We ran VASP (PBEsol with hybrid band edges) on Cu2O grown in a hydrogen ambient (10^0 bar, 900 °C, anion share 0.65) with Li at a doping level of 10^19.6 cm⁻³ (remark: hydrogen from H2 or its compound with the anion, whichever gives it the lower chemical potential) and found that its acceptor binding energy is 0.145 eV, its log10 of the compensating charge density in e/cm³ is 19.18, its log10 of the solubility limit in cm⁻³ is 21.02 and its dopant chemical potential relative to saturation is -0.330 eV.